Simulation summary

With HSE06 on r2SCAN geometries, we obtain for an O atom (bonded to 1 In and 2 Ga; to 2 In and 2 Ga without the defect; 3.17 Å from the defect) at interstitial H (charge -1; as H on metal; nearest metals In at 1.8 Å, Zn at 2.0 Å, In at 2.6 Å, Ga at 3.0 Å and Ga at 3.2 Å) in amorphous indium gallium zinc oxide with an atomic ratio of In:Ga:Zn = 4:1:1 (remark: such values missed their lab check; a learned potential made the glass; usually not the lowest form at this charge) a ¹⁷O C_Q of 4.96 MHz.
With HSE06 on r2SCAN geometries, we obtain for an O atom (bonded to 4 Zn; 3.35 Å from the defect) at an O vacancy holding one H (charge +1; as H on metal; the missing O was bonded to 1 Ga and 2 Zn; nearest metals Zn at 1.8 Å, Ga at 1.8 Å, Ga at 2.8 Å, Zn at 2.9 Å and Zn at 3.4 Å) in amorphous indium gallium zinc oxide with an atomic ratio of In:Ga:Zn = 1:3:6 (remark: such values missed their lab check; a learned potential made the glass; the sign means little, as η is near 1) a ¹⁷O C_Q of -3.22 MHz.
Calculations on an O atom (bonded to 3 In; 2.52 Å from the defect) at interstitial H (charge -1; as H on metal; nearest metals In at 1.7 Å, In at 1.8 Å, In at 2.7 Å, Zn at 3.4 Å and Zn at 3.6 Å) in amorphous In-Zn oxide (In:Zn = 5:1) with HSE06 on r2SCAN geometries (remark: such values missed their lab check; a learned potential made the glass; usually not the lowest form at this charge) yield a ¹⁷O C_Q of 4.88 MHz.
With HSE06 on r2SCAN geometries, we obtain for an O atom (bonded to 2 In and 2 Zn; 2.86 Å from the defect) at an O vacancy holding two H (charge +2; as one H on metal and a hydroxyl; the missing O was bonded to 2 In and 2 Zn; nearest metals Zn at 1.9 Å, In at 2.4 Å, Zn at 2.7 Å, In at 2.7 Å and Zn at 3.1 Å) in amorphous In-Zn oxide (In:Zn = 1:2) (remark: such values missed their lab check; a learned potential made the glass) a ¹⁷O C_Q of 3.56 MHz.